DFT results

## Al4TiO8 (C2/m), Pb on the Al site (4-fold site), 1 in 12
r²SCAN+rVV10 results
total spin magnetic moment of the cell: 1 μ_B
largest atomic spin magnetic moment: 0.154 μ_B